1. BaNb6ZnO9 in #25, intermediate defect pair: DFT-PBEsol (remark: doubtful) pair interaction energy (negative = attractive) 0.222 eV